Simulation summary

We ran Boltzmann equation in r2SCAN+U on tetragonal Cu$_2$SiO$_4$ (I4$_1$/amd, #141) (temperature: 300) and found that its mean width of the phonons, as a share of their frequency, at 300 K by the Boltzmann equation in r2SCAN+U is 1.08 % and its share of the lattice thermal conductivity that is tunnelling between modes at 300 K by the Boltzmann equation in r2SCAN+U is 2.72 %.

When tetragonal CrNiMg$_{30}$O$_{32}$ (P4/mmm, #123) is calculated with Boltzmann equation in r2SCAN+U, the mean width of the phonons, as a share of their frequency, at 300 K by the Boltzmann equation in r2SCAN+U is 1.27 %.

We ran Boltzmann equation in r2SCAN+U on CdZn3Ni4Pd2Pt2O16 (C2) (temperature: 300, grain: 50) and found that its mean width of the phonons, as a share of their frequency, at 300 K by the Boltzmann equation in r2SCAN+U is 0.89 % and its share of the lattice thermal conductivity that is tunnelling between modes at 300 K by the Boltzmann equation in r2SCAN+U is 1.81 %.

When orthorhombic Pd$_3$CuO$_4$ (Pmna, #53) (temperature: 300) is calculated with Boltzmann equation in r2SCAN+U, the mean width of the phonons, as a share of their frequency, at 300 K by the Boltzmann equation in r2SCAN+U is 0.43 % and the share of the lattice thermal conductivity that is tunnelling between modes at 300 K by the Boltzmann equation in r2SCAN+U is 0.60 %.

We ran Boltzmann equation in r2SCAN+U on orthorhombic MoO$_2$H (Pmn2$_1$, #31) (temperature: 300) and found that its mean width of the phonons, as a share of their frequency, at 300 K by the Boltzmann equation in r2SCAN+U is 0.55 % and its share of the lattice thermal conductivity that is tunnelling between modes at 300 K by the Boltzmann equation in r2SCAN+U is 0.27 %.

When cubic NiMg$_3$O$_4$ (Pm$\bar{3}$m, #221) (temperature: 300, grain: 20) is calculated with Boltzmann equation in r2SCAN+U, the mean width of the phonons, as a share of their frequency, at 300 K by the Boltzmann equation in r2SCAN+U is 0.85 % and the share of the lattice thermal conductivity that is tunnelling between modes at 300 K by the Boltzmann equation in r2SCAN+U is 1.60 %.

When 3R-silver ferrite (temperature: 300, grain: 50) is calculated with Boltzmann equation in r2SCAN+U, the mean width of the phonons, as a share of their frequency, at 300 K by the Boltzmann equation in r2SCAN+U is 1.74 % and the share of the lattice thermal conductivity that is tunnelling between modes at 300 K by the Boltzmann equation in r2SCAN+U is 0.69 %.

When rhombohedral NiMg$_7$O$_8$ (R$\bar{3}$m, #166) (temperature: 300) is calculated with Boltzmann equation in r2SCAN+U, the mean width of the phonons, as a share of their frequency, at 300 K by the Boltzmann equation in r2SCAN+U is 0.81 %.

When cubic GeV$_2$O$_4$ (Fd$\bar{3}$m, #227) (temperature: 300) is calculated with Boltzmann equation in r2SCAN+U, the mean width of the phonons, as a share of their frequency, at 300 K by the Boltzmann equation in r2SCAN+U is 0.54 % and the share of the lattice thermal conductivity that is tunnelling between modes at 300 K by the Boltzmann equation in r2SCAN+U is 1.36 %.

We ran Boltzmann equation in r2SCAN+U on tetragonal MnGe$_2$O$_6$ (P4$_2$/mnm, #136) (temperature: 300) and found that its mean width of the phonons, as a share of their frequency, at 300 K by the Boltzmann equation in r2SCAN+U is 0.80 % and its share of the lattice thermal conductivity that is tunnelling between modes at 300 K by the Boltzmann equation in r2SCAN+U is 1.38 %.

We ran Boltzmann equation in r2SCAN+U on tetragonal TiMn$_2$O$_6$ (P4$_2$/mnm, #136) (temperature: 300) and found that its mean width of the phonons, as a share of their frequency, at 300 K by the Boltzmann equation in r2SCAN+U is 1.16 % and its share of the lattice thermal conductivity that is tunnelling between modes at 300 K by the Boltzmann equation in r2SCAN+U is 2.64 %.

We ran Boltzmann equation in r2SCAN+U on MgCr2O4 (Fd-3m) (temperature: 300) and found that its mean width of the phonons, as a share of their frequency, at 300 K by the Boltzmann equation in r2SCAN+U is 0.43 % and its share of the lattice thermal conductivity that is tunnelling between modes at 300 K by the Boltzmann equation in r2SCAN+U is 1.29 %.

When MgNiO2 (I41/amd) (temperature: 300) is calculated with Boltzmann equation in r2SCAN+U, the mean width of the phonons, as a share of their frequency, at 300 K by the Boltzmann equation in r2SCAN+U is 1.02 % and the share of the lattice thermal conductivity that is tunnelling between modes at 300 K by the Boltzmann equation in r2SCAN+U is 1.29 %.

We ran Boltzmann equation in r2SCAN+U on rhombohedral AlMoB$_2$O$_6$ (R$\bar{3}$, #148) (temperature: 300) and found that its mean width of the phonons, as a share of their frequency, at 300 K by the Boltzmann equation in r2SCAN+U is 0.59 % and its share of the lattice thermal conductivity that is tunnelling between modes at 300 K by the Boltzmann equation in r2SCAN+U is 0.85 %.

When rhombohedral NiZrB$_2$O$_6$ (R$\bar{3}$, #148) (temperature: 300) is calculated with Boltzmann equation in r2SCAN+U, the mean width of the phonons, as a share of their frequency, at 300 K by the Boltzmann equation in r2SCAN+U is 1.34 % and the share of the lattice thermal conductivity that is tunnelling between modes at 300 K by the Boltzmann equation in r2SCAN+U is 3.13 %.

We ran Boltzmann equation in r2SCAN+U on FeVF4 (Cmmm) (temperature: 300) and found that its mean width of the phonons, as a share of their frequency, at 300 K by the Boltzmann equation in r2SCAN+U is 2.03 % and its share of the lattice thermal conductivity that is tunnelling between modes at 300 K by the Boltzmann equation in r2SCAN+U is 2.70 %.